CsTlSiS$_3$ (C2/m) / r2SCAN+rVV10 / net moment 0.0 μB/atom